ZnSiO3 (zinc metasilicate) (Amm2, #38) by HSE → density 3.593 g/cm³, mean distance to the nearest neighbour 1.696 Å, lattice constant a 2.882 Å, lattice constant b 5.420 Å, lattice constant c 8.372 Å, mean distance from the Si site to its 4 nearest neighbours 1.648 Å; vs observed: ZnSiO3 (amorphous): density = 3.86 g/cm³ (glass)
Ag1 Rh2 Y3 (P4/mmm, #123) by r²SCAN → density 7.557 g/cm³, mean distance to the nearest neighbour 2.982 Å, lattice constant a 3.417 Å, lattice constant c 10.93 Å, mean distance from the Y site to its first shell of neighbours 3.143 Å
BaS (barium monosulfide) (R3m, #160) by HSE → density 4.302 g/cm³, mean distance to the nearest neighbour 3.188 Å, lattice constant a 4.423 Å, lattice constant c 23.16 Å, mean distance from the S site to its 6 nearest neighbours 3.201 Å; vs observed: BaS (Fm-3m): density = 4.25 g/cm³ (given as specific gravity)
Au2 Mg1 O2 Se2 Sr2 (I4/mmm, #139) by r²SCAN → density 7.870 g/cm³, mean distance to the nearest neighbour 2.510 Å, lattice constant a 4.113 Å, lattice constant c 19.54 Å, mean distance from the Au site to its 4 nearest neighbours 2.798 Å
Ba2SiO4 (dibarium silicate) (I4/mmm, #139) by r²SCAN → density 6.222 g/cm³, mean distance to the nearest neighbour 2.069 Å, lattice constant a 3.883 Å, lattice constant c 12.99 Å, mean distance from the Ba site to its 9 nearest neighbours 2.739 Å; vs observed: Ba2SiO4 (Pnma): density = 5.4 g/cm³
Sr2ZnGa3 (Cm) by GGA-PBEsol → density 5.497 g/cm³, mean distance to the nearest neighbour 2.824 Å, lattice constant a 10.86 Å, lattice constant b 4.592 Å, lattice constant c 7.638 Å, β of the conventional cell 134.5 °
Nb3 Pd1 (Pm-3n, #223) by r²SCAN → density 9.244 g/cm³, mean distance to the nearest neighbour 2.662 Å, lattice constant a 5.172 Å, mean distance from Pd to its 12 nearest neighbours 2.891 Å
cubic Pt3Al, under biaxial strain of +1.6% in the (110) plane by r²SCAN → density 16.95 g/cm³, mean distance to the nearest neighbour 2.716 Å, shortest distance from Al to its first shell of neighbours 2.716 Å, longest distance from Al to its first shell of neighbours 2.794 Å, strain normal to the (110) plane -1.232 %; vs observed: unstrained Pt3Al (phase not stated): density = 17.453 g/cm³ (X-ray)
ordered Hf0.5Zr0.25Ti0.25S2 (Pm, #6) by HSE06+D3 → density 4.685 g/cm³, mean distance to the nearest neighbour 2.489 Å, lattice constant a 6.190 Å, lattice constant b 3.577 Å, lattice constant c 12.21 Å, β of the conventional cell 99.49 °
Li1 Mg2 Se4 Tl1 (Cm, #8) by r²SCAN → density 4.458 g/cm³, mean distance to the nearest neighbour 2.558 Å, lattice constant a 15.58 Å, lattice constant b 4.249 Å, lattice constant c 7.333 Å, β of the conventional cell 117.9 °
HfZr2Zn3Al6 (C2/m) by r²SCAN → density 5.998 g/cm³, mean distance to the nearest neighbour 2.849 Å, lattice constant a 9.870 Å, lattice constant b 5.753 Å, lattice constant c 7.011 Å, β of the conventional cell 90.72 °
AgPd2Sn (P4/mmm) by r²SCAN → density 10.80 g/cm³, mean distance to the nearest neighbour 2.812 Å, mean distance from Pd to its 12 nearest neighbours 2.902 Å, mean distance from Ag to its 12 nearest neighbours 2.902 Å
C1 Hf3 N2 V1 (I4mm, #107) by r²SCAN → density 11.67 g/cm³, mean distance to the nearest neighbour 2.155 Å, lattice constant a 4.453 Å, lattice constant c 8.990 Å, mean distance from the V site to its 5 nearest neighbours 2.195 Å
Sn3N4 (R-3m) by r²SCAN → density 7.435 g/cm³, mean distance to the nearest neighbour 2.122 Å, lattice constant a 3.306 Å, lattice constant c 29.17 Å, mean distance from the Sn site to its first shell of neighbours 2.205 Å; vs observed: Sn3N4 (γ, spinel, Fd-3m): density = 7.42 g/cm³
As1 In6 P2 Sb3 (C2/m, #12) by GGA-PBEsol → density 6.816 g/cm³, mean distance to the nearest neighbour 2.809 Å, lattice constant a 6.897 Å, lattice constant b 11.94 Å, lattice constant c 7.413 Å, β of the conventional cell 108.0 °
Br1 Ca4 I1 S1 Te1 (P2/m, #10) by r²SCAN → density 3.767 g/cm³, mean distance to the nearest neighbour 2.941 Å, lattice constant a 7.525 Å, lattice constant b 4.296 Å, lattice constant c 7.604 Å, β of the conventional cell 109.2 °
L12 NiAu3 by r²SCAN → density 17.06 g/cm³, mean distance to the nearest neighbour 2.817 Å, lattice constant a 3.984 Å, mean distance from the Au site to its 12 nearest neighbours 2.817 Å
Ag2 Hg1 Si1 Te4 (I-42m, #121) by r²SCAN → density 6.271 g/cm³, mean distance to the nearest neighbour 2.643 Å, lattice constant a 6.323 Å, lattice constant c 12.65 Å, mean distance from the Hg site to its 4 nearest neighbours 2.891 Å
LuAl (Pm-3m), -0.8% uniaxial strain along [001] by r²SCAN → density 7.884 g/cm³, mean distance to the nearest neighbour 3.023 Å, shortest distance from Al to its first shell of neighbours 3.023 Å, longest distance from Al to its first shell of neighbours 3.023 Å, mean transverse strain 0.326 %
PtAlO4 (Cmmm) by r²SCAN → density 7.996 g/cm³, mean distance to the nearest neighbour 1.910 Å, lattice constant a 6.232 Å, lattice constant b 6.366 Å, lattice constant c 2.995 Å, mean distance from the Pt site to its 6 nearest neighbours 1.961 Å
Pd5 V1 Zn1 (P4/mmm, #123) by r²SCAN → density 10.17 g/cm³, mean distance to the nearest neighbour 2.576 Å, lattice constant a 3.929 Å, lattice constant c 6.858 Å, mean distance from the V site to its 12 nearest neighbours 2.717 Å
Ca1 F4 Hg1 (P4/nmm, #129), 2/2 SL by r²SCAN → density 6.283 g/cm³, mean distance to the nearest neighbour 2.378 Å, lattice constant a 3.893 Å, lattice constant c 11.05 Å, mean distance from Ca to its 8 nearest neighbours 2.368 Å, mean distance from Hg to its 8 nearest neighbours 2.405 Å
Ag1 Ba1 P3 Si2 (P21/m, #11) by r²SCAN → density 4.021 g/cm³, mean distance to the nearest neighbour 2.443 Å, lattice constant a 4.704 Å, lattice constant b 10.46 Å, lattice constant c 7.001 Å, β of the conventional cell 109.1 °
In2SiSTe2 (Fmm2) by GGA-PBEsol → density 5.579 g/cm³, mean distance to the nearest neighbour 2.670 Å